First-principles data

At the LDA level, W6C5 (C2/m) (+1.5% uniaxial strain along [100], other dimensions held) shows a calculated energy gap of 0.00 eV.
According to PBEsol, PdNiGe2 (No. 14) (remark: doubtful: it includes the strain energy of another functional's geometry) has a ΔEf of -0.40 eV/atom.
At the PBE level, beta-Cu2HgI4 (I-42m) shows a length of lattice vector a of 6.156 Å, a lattice parameter c of 12.91 Å, a volumetric mass density of 5.670 g/cm3, an average distance from each atom to its closest neighbor of 2.672 Å, a minimum distance from Cu to its nearest neighbors of 2.635 Å and a longest center-to-vertex distance in the Cu coordination polyhedron of 2.635 Å. When it is measured, a = 6.09 Å (β (low-temperature, tetragonal), X-ray diffraction) and the density is 6.116 g/cm³ (tetragonal (red)).
According to PBE+U, AgCrVO4 (Cmcm) has a length of lattice vector a of 5.835 Å, a b of 9.019 Å and a lattice parameter c of 6.944 Å.
At the PBE level, a sheet of NiBi2S2Te2 shows a magnetization M of 0.28 μB per atom.
At the vdW-DF-C09 level, AgPb (No. 221) shows a Poisson's ratio (Voigt–Reuss–Hill average) of 0.423.
At the PET-OMAD-S (machine-learned potential) level, ordered CdS0.5Se0.5 (No. 123) shows a ΔEf of -0.49 eV/atom.
According to LDA, Co3GeSi4 (R3) has a calculated energy gap of 0.00 eV.
According to PBE, B2 NiTi (Pm-3m) has an electronic DOS in a window of about ±0.2 eV centered on the Fermi energy of 1.412 states/eV per atom and an average vF of 3.344 10⁵ m/s.
At the PET-OMAD-S (machine-learned potential) level, NbW3O8 (No. 65) (uniaxially strained by +4.5% along [001]) (remark: doubtful: the cells may differ in a second way, such as a distortion that only some of them made, so their differences needn't come from the stated change) shows an E_strained − E_unstrained of 42.36 meV atom⁻¹ and a uniaxial stress (+ tensile, − compressive) of 12.82 GPa.
According to LDA, ScSb3SeTe5 (No. 8) has a ΔEf of -0.35 eV/atom.
At the MACE-MPA-0 (machine-learned potential) level, Sc4Ir7Co (C2/m) (+0.8% uniaxial strain along [001]) shows a volume per atom of 16.5 Å³/atom.
At the PET-OMat-S+D3(BJ) (machine-learned potential) level, NbP (No. 109) (uniaxially strained by -2% along [001]) shows a volume per atom of 15.4 Å³/atom.
According to PBEsol, NaH2N (I-4) has an electron band mass of 0.47 mₑ.
According to MACE-MPA-0 (machine-learned potential), LiO2 (No. 227) has a ΔEf of -0.33 eV/atom.
According to r2SCAN, calcite-type GaBO3 (R-3c) (-2.4% biaxial strain in the (0001) plane) has a calculated energy gap of 5.31 eV.
At the r2SCAN+SOC level, SnO2 (No. 14) (cell parameters taken from ZrO2) shows a calculated energy gap of 1.29 eV. In the lab, SnO2 (phase not stated) shows a band gap of 3.5 eV (approximate value, undoped n-type).
At the RPBE level, BaNiS2 (No. 129) (uniaxially strained by -1% along [110]) (remark: doubtful) shows an electronic DOS in a window of about ±0.2 eV centered on the Fermi energy of 0.475 states/eV per atom.
At the PBEsol level, Ge2SnN4 (No. 9) (remark: doubtful) shows a ΔEf of 0.05 eV/atom.
According to HSE06, a freestanding sheet of MoS2 has a calculated smallest direct gap of 2.311 eV.
At the LAK level, CaH12O6I2 (No. 150) (remark: doubtful: it includes the strain energy of another functional's geometry) shows a ΔEf of -1.24 eV/atom.
At the rev-vdW-DF2 level, Zr3Ti2N5 (C2/m) (-1.5% biaxial strain in the (100) plane) shows an electronic DOS in a window of about ±0.2 eV centered on the Fermi energy of 0.393 states/eV per atom.
According to SevenNet-l3i5+D3(BJ) (machine-learned potential), In4Te2SeS (P3m1) has a Voigt–Reuss–Hill shear modulus of 9.91 GPa, a Young's modulus E in the Hill approximation of 26.57 GPa, an elastic stiffness coefficient c11 of 50.16 GPa, an elastic stiffness coefficient c12 of 25.63 GPa, an elastic stiffness coefficient c13 of 17.67 GPa and an elastic stiffness coefficient c33 of 34.65 GPa.
At the LDA level, TaMo5N6 (No. 12) shows a length of lattice vector a of 14.70 Å, a b of 2.835 Å, a lattice parameter c of 5.645 Å, a volumetric mass density of 10.51 g/cm3, an average distance from each atom to its closest neighbor of 2.150 Å and a conventional-cell β of 90.03 degrees.